[r2SCAN ΔSCF on r2SCAN+rVV10 geometries] α-cristobalite SiO2(101) with OSiMe3 and OH coverages of 2.4 and 2.4 nm⁻², C atom (in C5H8O2; bonded to 3 H and C; one of 2 alike) of reacted acetylacetone (enol) (turned into C6H11O2 (with CH3 from the slab, on Si)), coverage = 0.61/nm2 (remark: not checked against measurements; one of several forms of this termination; other products may be lower): core-level C 1s binding-energy shift (relative to C bonded to 3 H and C in gaseous Hacac, a mean over 2 such atoms) = -1.66 eV, initial-state part of the C 1s shift (relative to C bonded to 3 H and C in gaseous Hacac, a mean over 2 such atoms) = -0.71 eV, final-state (screening) part of the C 1s shift (relative to C bonded to 3 H and C in gaseous Hacac, a mean over 2 such atoms) = -0.95 eV
[r2SCAN+rVV10] CuCl2(001), reaction Cu* + PF3(g) → Cu(PF3)* at a top Cu atom (originally bonded to 4 Cl), 1.67 nm² cell (remark: not checked against measurements; a lower magnetic state may exist; a state may be metastable): reaction energy of the ligand's uptake = 0.34 eV
[r2SCAN+rVV10] 6L WSe2 (AbA/BcB/CaC/AbA/CaC/BcB), anion positions in capital letters, lowest atomic plane first (remark: not checked against measurements): mean electrostatic potential at layer 5's atoms minus layer 4's (from the bottom) = 47.5 mV, electron transfer upward from layer 4 to layer 5 = -1.47 ×10¹² cm⁻², mean electrostatic potential at layer 6's atoms minus layer 5's (from the bottom) = 40.3 mV, electron transfer upward from layer 5 to layer 6 = -1.35 ×10¹² cm⁻²
[DFT (r2SCAN)] dangling bond on an As atom back-bonded to two Ga atoms close to the As-terminated GaAs(001)/Al2O3 interface, 0.7 Å into the GaAs from interface 1, the upper As-terminated (001) face of GaAs against Al2O3, total charge 0, reaction: among the atoms of As-H + H2O, a step that breaks As-H and O-H and forms As-As, Al-O and H-H (remark: one path at one site in one model; not checked against measurements): reaction energy (final less initial state) = -0.66 eV
[rev-vdW-DF2] reaction NiCp(NO)* → Ni(NO)* + (Cp)* on Al/Ni-terminated NiAl(110) precovered with 2.1 CH3CH(CH2)CH3 per nm², simulation cell of 0.94 nm² in the surface plane (remark: a lower path may have been missed; DFT didn't follow the whole path): Ni-C distance in the transition state (breaking bond) = 2.80 Å, magnitude of the transition state's imaginary frequency (rigid slab) = 61 cm-1, net Bader charge on the adsorbate in the transition state = -1.81 e, zero-point correction to the forward barrier = -0.10 eV
[hybrid DFT (HSE06)] HfSiO4 (space group I41/amd), B on Si's site next to F on O's site, charge +1, spin 1/2, about Cs symmetry, nucleus: B with 3 O at 1.35 to 1.43 Å, part of the defect, 1.43 Å from the atom with the most spin: quadrupole coupling eQVzz/h of ¹¹B = 3.25 MHz, field-gradient asymmetry η = 0.51, net spin on the atom (in its Voronoi cell) = -0.018 electrons, net s spin on the atom (in its PAW sphere) = -0.006 electrons, net p spin on the atom (in its PAW sphere) = -0.017 electrons
[RPBE//r2SCAN+rVV10] Cl/Ge(001)-(2×1), Cl-covered everywhere but the reaction site, reaction C2H2(g) → C2H2* (addition to dangling bonds; one C atom bonds to each site) at the two atoms of one dimer (bare Ge and bare Ge), 2.56 nm² slab cell (remark: not checked against measurements): adsorption energy before reaction (negative if bound) = -0.23 eV, reaction energy (from the separated reactants to the product) = -1.36 eV
[CCSD(T)//ωB97X-D3(BJ)] protonolysis reaction ZrF4 + HN(CH3)2 → Zr(N(CH3)2)F3 + HF in the gas phase (remark: the same calculation in ωB97M-V missed its lab check on activation energies; the saddle lies below the separated products; its basis overbinds saddles with such heavy atoms, so the barrier is probably too low): activation enthalpy at 298 K (from separated reactants, singlet path) = 66.9 kJ/mol
[r2SCAN molecular dynamics] Br-terminated Si(100)-(2×1) (one Br per dimer atom), one impact of a neutral 25 eV F atom, normal incidence, impact parameter 0.93 Å to Br (2.1 Å above the top) and 0.70 Å to Si (at the top), slab at 0 K, depths below the host's highest atom, negative above it (remark: one trajectory, not a mean): depth of the projectile (at 26.1 fs) = -2.07 Å, depth of the projectile (at 30.4 fs) = -1.74 Å, depth of the projectile (at 44.7 fs) = -0.61 Å, depth of the projectile (at 68.4 fs) = -0.39 Å, depth of the projectile (at 160 fs) = -1.13 Å, depth of the projectile (at 363.5 fs) = -0.94 Å
[DFT (r2SCAN)] Os (space group P6_3/mmc), La_Os at the (0001) I2 stacking fault: Bader charge of La (on the site nearest the fault plane) = 1.12 e, distance from La to its nearest atom (on the site nearest the fault plane) = 2.835 Å, Bader charge of La (far from the fault) = 1.02 e, distance from La to its nearest atom (far from the fault) = 2.782 Å, relaxation volume (far from the fault) = 11.8 Å³
[PBEsol with a finer k-mesh on r2SCAN+rVV10 geometries] polar Pca2_1 Hf0.5Zr0.5O2(001) slab between the Ti faces of two TiN(111) electrodes shorted together, 8 cation planes thick, ordered alloy, rock-salt TiN strained to fit the film, abrupt single-domain model, polarization counted from cubic fluorite, with Nb in place of all the outermost cations and 1/2 O added for each outermost cation at its top interface, at the top electrode (remark: the same calculation in r2SCAN+rVV10 missed its lab check; includes any change in the interface's bonding): change in the electron barrier on polarization switching (pointing away from the electrode minus toward it) = 0.29 eV
[r2SCAN+rVV10] AlSb (space group F-43m), point defect Nb_Al (remark: the spin is unsure): local moment on the Nb atom (charge -1, in its PAW sphere) = 1.72 μB, local moment on the Nb atom (charge -2, in its PAW sphere) = 1.16 μB
[harmonic transition-state theory on optB88-vdW//rev-vdW-DF2] the reaction Co(Cp)* → Co(cyclo[CCHCHCHCH])* + H* on Co/Si-terminated CoSi2(110) (remark: the same calculation in rev-vdW-DF2 missed its lab check on barriers): log10 of the forward rate constant in s⁻¹ (200 °C) = 4.5, log10 of the forward rate constant in s⁻¹ (300 °C) = 6.1, log10 of the forward rate constant in s⁻¹ (400 °C) = 7.3, log10 of the backward rate constant in s⁻¹ (300 °C, per site at unit coverages) = 5.4
[ωB97X-D3(BJ)] reaction of IrH2F4 with H2 to form IrH3F3 and HF in the gas phase (remark: a species has a lower, rearranged form; a species is a high-lying quartet, not what would really form): Ir-H distance (new bond in the first product) = 1.58 Å, Ir-H Mayer bond order (new bond in the first product) = 0.85, Hirshfeld charge on the Ir in the first product = 0.54 e
[DD-r2SCAN] 4H-SiC, Be_Si-N_C associate, lowest-energy configuration for each charge state (remark: not checked against measurements): relaxation volume (charge -1, Fermi level at the valence band top) = -3.6 Å³, relaxation volume (charge -1, Fermi level at the conduction band bottom) = -4.1 Å³, slope of the formation energy with tensile biaxial strain in the (001) plane (charge -1, Fermi level at the valence band top) = 148 meV/%, slope of the formation energy with tensile strain under uniaxial stress along [100] (charge -1, Fermi level at the valence band top) = 59 meV/%
[harmonic transition-state theory on RPBE//rev-vdW-DF2] HCHO(a) → CH2(a) + O(a) on the Mo(110) surface with a preadsorbed bromine density of 6.2 atoms/nm², simulation cell of 1.12 nm² in the surface plane (remark: any barrier to entering the layer is left out): log10 of the reaction probability per collision from the gas (300 °C, if the layer doesn't block it) = -1.0